Calculated properties

When Y2CuGa (No. 225) is calculated with r²SCAN, the unscreened free-electron (Drude) plasma energy is 3.10 eV, the lowest plasmon energy is 13.09 eV, the fraction of incident sunlight absorbed by an opaque specimen is 48 %, the visible light transmittance of a 10 nm film is 29 % and the average interband ε₂ between 800 and 2500 nm is 30. When Bi2CuS3 (P-1) is calculated with r2SCAN+rVV10, the splitting of the top two valence bands is 0.42 eV. When Ca5Sb4 (Cmce) is calculated with r2SCAN+rVV10, the V/N is 30.2 Å³ per atom. We ran r2SCAN shifted to the HSE06 gap on Ba4Sb2O9 (P63/m) and found that its optical absorption edge at 1 μm⁻¹ (direct transitions only) is 5.33 eV, its theoretical absorption threshold measured from the band-gap energy is 0.42 eV, its optical absorption edge at 10 μm⁻¹ (direct transitions only) is 5.99 eV, its α_direct at λ = 589 nm is 0.00 per μm and its ideal PCE at 0.5 μm absorber thickness (direct transitions only) is 0.0 %. When ScCo2Al (No. 51) is calculated with r²SCAN, the lightness (L*) is 80, the redness (a*) is -1, the b* is 1 and the CIELAB chroma is 1. We ran r2SCAN+U on Ni5O4(AsO4)2 (No. 5) and found that its density of states effective mass for electrons is 3.2 mₑ, its electron effective density of states (Nc) at 300 K is 1.4e+20 cm⁻³, its spacing of the two lowest conduction bands in the spin channel of the CBM is 0.25 eV, its energy separation to the opposite-spin conduction band minimum is 0.58 eV, its effective mass of holes is 8.4 mₑ and its hole DOS effective mass is 6.1 mₑ. When La2Cu2Ga (Immm) is calculated with r²SCAN, the worst-axis ρ0λ is 15.9 ×10⁻¹⁶ Ω m². When Fe2Rh5Pt (I4/mmm) is calculated with r²SCAN, the theoretical fundamental gap including spin–orbit effects is 0.00 eV. We ran r²SCAN on Na2LiRhH6 (No. 164) and found that its elastic modulus c11 is 54.0 GPa, its elastic modulus c12 is 10.4 GPa, its elastic modulus c13 is -2.2 GPa, its elastic modulus c33 is 68.4 GPa, its elastic modulus c44 is 5.7 GPa and its elastic modulus c14 is 0.0 GPa. When Rb2LiCeI6 (Fm-3m) is calculated with r2SCAN+U shifted to the HSE06 gap, the optical absorption edge at 10 μm⁻¹ (direct transitions only) is 5.83 eV, the α_direct at λ = 589 nm is 0.00 per μm and the ideal PCE at 0.5 μm absorber thickness (direct transitions only) is 0.0 %. We ran r²SCAN on Sc2MgAg6 (No. 12) and found that its Ag–Ag nearest-neighbor distance is 2.85 Å, its shortest Mg–Ag distance is 2.86 Å and its shortest Sc–Ag distance is 2.88 Å. When Rb2CaCd2O4 (C2/m) is calculated with r2SCAN shifted to the HSE06 gap, the theoretical absorption threshold measured from the band-gap energy is 0.14 eV, the optical absorption edge at 10 μm⁻¹ (direct transitions only) is 3.70 eV, the α_direct at λ = 589 nm is 0.00 per μm and the ideal PCE at 0.5 μm absorber thickness (direct transitions only) is 8.6 %.